DFT results

Within rev-vdW-DF2, the reaction Si3H8* → SiH3SiHSiH3* + H* on Si-terminated NiSi2(111) precovered with 15.6 Ni per nm² (1.15 nm² cell) (remark: the barrier may be far too high, as the path may not begin at the reactant's lowest pose) is found to have a stretched Si-H bond length in the TS geometry (bond breaking) of 2.57 angstrom, a transition-state imaginary-mode wavenumber with immobile slab atoms, sign dropped of 223 cm^-1, a net Bader charge on the adsorbate in the activated complex of -0.03 e and a zero-point energy correction to the forward activation energy of -0.01 eV.
SiHCH₂CHCH₂* → SiCH₂CHCH₂* + H* on the Ni/Si-terminated NiSi(010) surface (lattice parameters b < a < c) was studied in rev-vdW-DF2, where its stretched Si-H bond length in the TS geometry (bond breaking) equals 1.82 angstrom, its transition-state imaginary-mode wavenumber with immobile slab atoms, sign dropped equals 639 cm^-1, its net Bader charge on the adsorbate in the activated complex equals -1.17 e and its zero-point energy correction to the forward activation energy equals -0.11 eV.
the decomposition of SiHI₂* to SiI₂* + H* over silicon-terminated Mo₃Si(110) with preadsorbed fluorine (14.8 atoms/nm²) (1.35 nm² cell) was studied in rev-vdW-DF2 (remark: the layer has a lower arrangement that the search missed; the surface itself rearranges; the layer rearranges into a higher form than its reference, and a lower one may exist; may include a further rebuilding of the surface), where its stretched Si-H bond length in the TS geometry (bond breaking) equals 2.14 angstrom, its transition-state imaginary-mode wavenumber with immobile slab atoms, sign dropped equals 198 cm^-1, its net Bader charge on the adsorbate in the activated complex equals -0.19 e and its zero-point energy correction to the forward activation energy equals -0.07 eV.
Within rev-vdW-DF2, the reaction SiH2F2* → SiHF2* + H* on Si/Ti-terminated Ti5Si3(0001) (remark: the program warned about an electronic state) is found to have a stretched Si-H bond length in the TS geometry (bond breaking) of 2.73 angstrom, a transition-state imaginary-mode wavenumber with immobile slab atoms, sign dropped of 383 cm^-1, a net Bader charge on the adsorbate in the activated complex of -1.36 e and a zero-point energy correction to the forward activation energy of -0.08 eV.
the elementary step SiHCl₃* → SiCl₃* + H* on tetragonal WSi₂(112) (Si termination) with N(CH₃)₂ pre-adsorbed at 4.0 per nm² (1.24 nm² cell) was studied in rev-vdW-DF2 (remark: the barrier may be too low, as DFT didn't follow the whole path), where its stretched Si-H bond length in the TS geometry (bond breaking) equals 2.10 angstrom, its transition-state imaginary-mode wavenumber with immobile slab atoms, sign dropped equals 410 cm^-1, its net Bader charge on the adsorbate in the activated complex equals -0.63 e and its zero-point energy correction to the forward activation energy equals -0.14 eV.